First-principles data

At the r2SCAN+rVV10 level, tetragonal AgGaGeTe4 (I-4) shows a volume per atom of 30.8 Å3/atom.
According to r2SCAN meta-GGA, Ba3PuTi2O9 (P-3m1) has a volume per atom of 14.1 Å3/atom.
At the r2SCAN meta-GGA level, orthorhombic Pd5AgAs2 (Immm) shows a volume per atom of 16.6 Å3/atom.
According to r2SCAN meta-GGA, orthorhombic Zr6Zn5In (Immm) has a volume per atom of 19.0 Å3/atom.